Computed values

perovskite SrZrO3 with 1 Y for Zr and 1 interstitial H in 8 formula units, lowest arrangement found, stress-free, space group P1 / r2SCAN+rVV10 (remark: not checked against measurements) / largest deviation of O from its ideal lattice site: 0.81 Å / avg. bond distance for H: 0.991 Å / shortest H bond length: 0.991 Å / effective CN of H atoms: 1
perovskite-phase BaZrO3 with Ge occupying 1 of the Zr sites in 8 formula units, stress-free, space group Pm-3m / r2SCAN+rVV10 (remark: not checked against measurements; its symmetry isn't settled) / largest deviation of O from its ideal lattice site: 0.10 Å